According to DFT (r2SCAN), cubic ZrN (zirconium nitride) (space group Fm-3m, No. 225) (tensile axis ∥ [221], all other σ_ij = 0) has a true axial stress σ_t under 1% tensile strain of 3.39 GPa, a true axial stress σ_t under 2.5% tensile strain of 8.39 GPa, a true axial stress σ_t under 5% tensile strain of 16.4 GPa, a true axial stress σ_t under 7.5% tensile strain of 23.8 GPa, a true axial stress σ_t under 10% tensile strain of 30.6 GPa and a true axial stress σ_t under 12.5% tensile strain of 36.6 GPa.

At the RPBE on rescaled r2SCAN geometries level, a free-standing 1.11 nm thick (001) film of NiSi (space group Pnma) (16 atomic layers, both faces Si-terminated and cut 0.59 Å above the next Ni layer, with 5.9 N atoms/nm² adsorbed in an ordered layer on the top face) (remark: this method missed its lab check on elements' work functions) shows an average work function of the top and bottom surfaces of 4.60 eV.

At the PBEsol on rescaled r2SCAN geometries level, cleavage through a sheet of Y on Cu sites in the (100) plane of Cu (space group Fm-3m) (3.92 Y per nm² or 1 per 4 primitive cells of the plane, neutral cell, cut between atomic planes 1.79 Å apart) (remark: the same calculation in r2SCAN missed its lab check) shows an E_seg per Y atom (bulk → relaxed cleavage surface, negative values weaken cohesion) of -1.89 eV and a relative change in relaxed work of separation with respect to the pure crystal of -32.7 %.

According to harmonic transition-state theory on r2SCAN+rVV10//rev-vdW-DF2, the reaction Hf(CpH)(NH2)CpCl* → Hf(CpH)(NH2)(Cp)* + Cl* on Hf/N-terminated HfN(100) (remark: the same calculation in rev-vdW-DF2 missed its lab check on barriers) has a log10 of the rate constant of the forward reaction in s⁻¹ at 200 °C of 9.8, a log10 of the rate constant of the forward reaction in s⁻¹ at 300 °C of 10.3, a log10 of the rate constant of the forward reaction in s⁻¹ at 400 °C of 10.8 and a log₁₀(k_−1/s⁻¹), reverse step, per site with θ = 1 for each reacting adsorbate, T = 300 °C of 9.2.

According to hybrid DFT (HSE06), the tin-aluminum pair (Sn_Hf–Al_Hf) in baddeleyite-type hafnium oxide (charge 0, spin 1/2, about C1 symmetry, nucleus: Al with 6 O at 1.85 to 2.11 Å, part of the defect, 2.11 Å from the atom with the most spin) (remark: a lower, rearranged state exists; the isotropic part lacks core polarization) has a ²⁷Al principal hyperfine constant A_ii (smallest in magnitude) of -13.1 MHz, an intermediate-magnitude principal value of the ²⁷Al hyperfine tensor of -15.7 MHz and an aluminum-27 A-tensor principal value with the largest magnitude of -15.7 MHz.

According to DFT (PBEsol), an α-In2Se3-type monolayer of AlInSe2Te (Se-Al-Te-In-Se from the bottom) (the polar form is the one with its fourfold metal below, in a form with sixfold metals and the middle anion off-centre, on the polar form's lattice) (remark: not checked against measurements; rough, as the gap is nearly or fully closed; the gap closes away from the polar form, so it's sensitive to the k-mesh; the polar form is unstable) has an E − E_polar of -147.86 meV per 5-atom cell.

According to HSE06 on r2SCAN geometries, an O atom (bonded to 2 Ga and 1 Zn; 3.18 Å from the defect) at an O vacancy holding two H (charge +2; as one H on metal and a hydroxyl; the missing O was bonded to 3 Ga; nearest metals Ga at 1.5 Å, Zn at 2.9 Å, Ga at 3.0 Å, Ga at 3.0 Å and Ga at 3.0 Å) in amorphous In-Ga-Zn oxide (In:Ga:Zn = 1:4:1) (remark: such values missed their lab check; a learned potential made the glass; includes a lasting rearrangement of the glass) has a ¹⁷O quadrupolar coupling constant C_Q of 5.41 MHz.

According to transition-state theory on RPBE with r2SCAN+rVV10's prefactor, an isolated Sn adatom on Os(0001) (remark: the same calculation in r2SCAN+rVV10 missed its lab check on barriers; only a scale, as the barrier is under 3 kT) has a hop frequency per pathway in the easiest direction at 250 °C of 1.6e+11 s⁻¹ and a hop frequency per pathway in the easiest direction at 400 °C of 2.7e+11 s⁻¹.

At the DFT (r2SCAN) level, scandium- and hydrogen-doped Hf0.5Zr0.5O2 in the nonpolar Pbcn o-phase (3.12% of cation sites and 1.56% of anion sites, respectively) (relaxed lattice parameters and positions (zero stress), one Zr16Hf15ScO63H SQS, no configurational averaging) (remark: not checked against measurements) shows a calculated band gap E_g (counting any defect levels) of 4.9 eV.

According to r2SCAN+rVV10 on rescaled r2SCAN geometries, C trapped at a vacancy in Re (space group P63/mmc) (remark: not checked against measurements) has a log10 of the vacancy concentration per host atom required to trap 50% of the C at 100 °C of -8.7, a log10 of the vacancy concentration per host atom required to trap 50% of the C at 400 °C of -5.3 and a log10 of the vacancy concentration per host atom required to trap 50% of the C at 800 °C of -3.7.

According to r2SCAN ΔSCF on r2SCAN+rVV10 geometries, a surface Ga atom (bonded to 3 O, and to F of the adsorbate; 0.1 Å below the adsorbate-free surface's top heavy atom; one of 3 alike) beside reacted NF3 (split into NO (with O from the slab, with no bond to the surface) and 3 × F (on Ga)) on bare β-Ga2O3(010) (coverage 0.73 per nm²) (remark: its lab check passed, but had no case like this; the surface is metastable, as it has a lower form; other products may be lower) has a Ga 2p3/2 chemical shift referenced to the substrate's own Ga 2p3/2 line of 0.39 eV, a Ga 2p3/2 initial-state shift vs. the substrate line of 0.19 eV and a final-state relaxation term in BE(Ga 2p3/2) − BE(substrate Ga 2p3/2) of 0.20 eV.

According to harmonic transition-state theory on RPBE//rev-vdW-DF2, POF3(ads) → PF3(ads) + O(ads) on the Rh(100) surface has a log₁₀(k_−1/s⁻¹), reverse step, per site with θ = 1 for each reacting adsorbate, T = 300 °C of 5.6 and a log10 γ at 300 °C, γ = reaction probability per gas-surface collision of -7.0.